DFT results

HSE predicts that a neutral Ta-on-Li antisite in Na$_{2}$LiTaS$_{4}$ (P$\bar{4}$2m, tetragonal) (32-atom cell, from the pure elements) (remark: doubtful: it includes the strain energy of another functional's geometry) has a defect formation enthalpy ΔH$_{f}$ of 2.20 eV.
rev-vdW-DF2 gives a neutral vacancy on the Ga sublattice (site 2 of 3) in YCu$_{6}$Ga$_{6}$ (C2/m, monoclinic) (26-atom cell, from the pure elements) (remark: doubtful: it includes the strain energy of another functional's geometry) a defect formation enthalpy ΔH$_{f}$ of 1.25 eV.
HSE gives a neutral vacancy on the Pt sublattice in VRuCoPt (Pmmm, orthorhombic) (32-atom cell, from the pure elements) (remark: doubtful: it includes the strain energy of another functional's geometry) a defect formation enthalpy ΔH$_{f}$ of 3.95 eV.
r2SCAN+rVV10 predicts that a neutral vacancy on the S sublattice (site 2 of 3) in TaMoS$_{3}$Te (Imm2, orthorhombic) (24-atom cell, from the pure elements) has a defect formation enthalpy ΔH$_{f}$ of 3.56 eV.
vdW-DF3-opt2 gives a neutral Rh vacancy in YRhAl5 (P4/mmm) (56-atom cell, from the pure elements) (remark: doubtful: it includes the strain energy of another functional's geometry) a defect formation enthalpy ΔH$_{f}$ of 3.56 eV.
PET-OMat-S (machine-learned potential) predicts that a neutral Sb-on-Ca antisite in Ca$_{2}$RhNi$_{3}$Sb$_{4}$ (P$\bar{4}$m2, tetragonal) (30-atom cell, from the pure elements) has a defect formation enthalpy ΔH$_{f}$ of 2.34 eV.
HSE gives a neutral Si-on-Ge antisite in Sc$_{3}$Ni$_{4}$Ge$_{2}$Si$_{2}$ (Immm, orthorhombic) (33-atom cell, from the pure elements) (remark: doubtful: it includes the strain energy of another functional's geometry) a defect formation enthalpy ΔH$_{f}$ of -0.04 eV.
r²SCAN predicts that a neutral vacancy on the Zn sublattice in Cs$_{4}$ZnAs$_{2}$ (R$\bar{3}$m, rhombohedral) (28-atom cell, from the pure elements) has a defect formation enthalpy ΔH$_{f}$ of 1.70 eV.
SCAN+rVV10 gives a neutral Y-on-Pt antisite (site 1 of 3) in ordered YPt$_{2}$Ge$_{0.5}$Si$_{1.5}$ (P$\bar{4}$m2, tetragonal) (30-atom cell, from the pure elements) (remark: doubtful: it includes the strain energy of another functional's geometry) a defect formation enthalpy ΔH$_{f}$ of 1.73 eV.
r²SCAN gives a neutral vacancy on the Sb sublattice in Au$_{4}$InBiSb$_{2}$ (I4/mmm, tetragonal) (32-atom cell, from the pure elements) a defect formation enthalpy ΔH$_{f}$ of 1.03 eV.
MACE-MPA-0 (machine-learned potential) predicts that a neutral vacancy on the Ge sublattice (site 5 of 7) in Ge$_{7}$Si$_{5}$ (Pm, monoclinic) (24-atom cell, Ge-rich) has a defect formation enthalpy ΔH$_{f}$ of 2.16 eV.
r²SCAN gives a neutral Ar interstitial defect in Zr$_{2}$Mo$_{3}$Si$_{4}$ (P2$_{1}$/c, monoclinic) (36-atom cell, from the pure elements) a defect formation enthalpy ΔH$_{f}$ of 10.36 eV.
PET-OMat-S (machine-learned potential) gives a neutral vacancy on the N sublattice (next to 1 Ge) in Y$_{6}$ZnGeN$_{8}$ (P$\bar{4}$2m, tetragonal) (32-atom cell, from the pure elements) a defect formation enthalpy ΔH$_{f}$ of 2.35 eV.
SevenNet-0 (machine-learned potential) gives a neutral vacancy on the Pd sublattice in Pd$_{2}$Ni (I4/mmm, tetragonal) (27-atom cell, Pd-rich) a defect formation enthalpy ΔH$_{f}$ of 1.17 eV.
MS0 gives a neutral vacancy on the Au sublattice in Ba$_{2}$PdAuAl$_{4}$ (Amm2, orthorhombic) (32-atom cell, from the pure elements) (remark: doubtful: it includes the strain energy of another functional's geometry) a defect formation enthalpy ΔH$_{f}$ of 2.83 eV.
r²SCAN predicts that a neutral vacancy on the W sublattice in ordered W$_{0.5}$Mo$_{0.5}$Rh (Pmm2, orthorhombic) (32-atom cell, from the pure elements) has a defect formation enthalpy ΔH$_{f}$ of 2.77 eV.
HSE gives a neutral vacancy on the N sublattice (site 1 of 7) in Y$_{2}$Sc$_{4}$InN$_{7}$ (Imm2, orthorhombic) (28-atom cell, from the pure elements) (remark: doubtful: it includes the strain energy of another functional's geometry) a defect formation enthalpy ΔH$_{f}$ of 2.67 eV.
HSE predicts that a neutral Sc-on-Ag antisite (next to 11 Ag and 1 Sc) in ScAg$_{8}$ (I4/mmm, tetragonal) (27-atom cell, Ag-rich) (remark: doubtful: it includes the strain energy of another functional's geometry) has a defect formation enthalpy ΔH$_{f}$ of 0.12 eV.
AM05 predicts that a neutral vacancy on the H sublattice (2-fold site) in BaCa$_{2}$Ti$_{2}$H$_{14}$ (I4/mmm, tetragonal) (38-atom cell, from the pure elements) (remark: doubtful: it includes the strain energy of another functional's geometry) has a defect formation enthalpy ΔH$_{f}$ of 0.85 eV.
vdW-DF2 predicts that a neutral Ba-on-Ca antisite in ordered Ba$_{0.875}$Ca$_{0.125}$ (Fm$\bar{3}$m, cubic) (32-atom cell, Ba-rich) (remark: doubtful: it includes the strain energy of another functional's geometry) has a defect formation enthalpy ΔH$_{f}$ of 0.05 eV.
r2SCAN-L gives a neutral Ir vacancy in Ba2IrMnO6 (Fm-3m) (40-atom cell, from the pure elements) (remark: doubtful: it includes the strain energy of another functional's geometry) a defect formation enthalpy ΔH$_{f}$ of 1.97 eV.
r²SCAN gives a neutral vacancy on the Pt sublattice (site 1 of 4) in ordered PtS$_{1.25}$Te$_{0.75}$ (Pm, monoclinic) (24-atom cell, from the pure elements) (remark: doubtful: it includes the strain energy of another functional's geometry) a defect formation enthalpy ΔH$_{f}$ of 2.98 eV.
GGA-PBEsol predicts that a neutral C-on-N antisite in Hf$_{2}$Ta$_{2}$C$_{3}$N (Pmmm, orthorhombic) (32-atom cell, from the pure elements) has a defect formation enthalpy ΔH$_{f}$ of 1.36 eV.
SevenNet-0 (machine-learned potential) gives a neutral Li interstitial defect in Ba$_{2}$Zr$_{3}$O$_{8}$ (C2/m, monoclinic) (26-atom cell, from the pure elements) a defect formation enthalpy ΔH$_{f}$ of 0.10 eV.